[WC] NiCuAl (P3m1): average volume per atom = 12.0 Å³ per atom
[DFT-r2SCAN] RhCuAl2 (P4mm): average DOS within approximately ±0.2 eV of the Fermi level = 0.416 states/eV per atom, mean Fermi speed = 4.970 10⁵ m/s
[DFT-PBEsol] GeSc2Te4 (I-4m2): E_f = -0.81 eV/atom
[DFT-PBEsol] Zr2AlN MAX phase, biaxial ε∥ = +0.8%, (0001) plane: average volume per atom = 16.3 Å³ per atom
[DFT-PBE] Cd6S3Se2Te (P31m), uniaxial [1-100] strain of +3%: average volume per atom = 29.1 Å³ per atom
[DFT-PBEsol] WMoC (I-4m2), uniaxial [110] strain of -1.6%: average volume per atom = 12.1 Å³ per atom
[DFT-r2SCAN] In2PSb (P-4m2): average volume per atom = 30.2 Å³ per atom
[DFT-PBE] AuZn3 (Pm-3m): average DOS within approximately ±0.2 eV of the Fermi level = 0.270 states/eV per atom, Hill shear modulus = 12.52 GPa, Young's modulus (Voigt–Reuss–Hill average) = 35.98 GPa, single-crystal elastic constant C11 = 119.3 GPa, single-crystal elastic constant C12 = 82.22 GPa, single-crystal elastic constant C44 = 9.59 GPa
[PBE+D3] fcc Al: average DOS within approximately ±0.2 eV of the Fermi level = 0.405 states/eV per atom
[PBE+D3(BJ)] InGa3Se2S2 (P3m1): lattice constant a = 3.747 Å, c-axis lattice parameter = 15.95 Å, ρ_calc = 4.678 g/cm3, mean nearest-neighbour (NN) spacing = 2.464 Å, shortest In nearest-neighbour distance = 2.597 Å, longest In bond length in the first coordination shell = 2.614 Å
[rev-vdW-DF2] In7GaTe4Se4 (Pm): E_f = -0.37 eV/atom
[DFT-PBE] LiAgGeS3 (P21), +2% biaxial strain in the (001) plane: energy relative to the unstrained structure = 3.404 meV per atom, average in-plane stress (tensile positive) = 1.253 GPa
[rigid-ion Morse (force field)] BaSr2Zr3O9 (P4/mmm): average volume per atom = 14.5 Å³ per atom
[DFT-PBEsol] InAl2N3 (Cc), +0.75% biaxial strain in the (010) plane: longest N bond length in the first coordination shell = 2.175 Å, lattice strain perpendicular to the (010) planes = -0.525 %
[EAM (force field)] Fe2PtPd3Ni6 (Pmm2): Hill shear modulus = 51.43 GPa, Young's modulus (Voigt–Reuss–Hill average) = 139.5 GPa, Poisson's ratio νH in the Hill approximation = 0.356, isotropic aggregate VP = 4.588 km s⁻¹, transverse acoustic velocity vT in polycrystalline form = 2.168 km s⁻¹, Debye temperature (elastic) = 314.0 K
[PET-OMAD-S (machine-learned potential)] wurtzite CdSe, biaxial ε∥ = +1.6%, (11-20) plane: energy relative to the unstrained structure = 3.027 meV per atom, average in-plane stress (tensile positive) = 1.113 GPa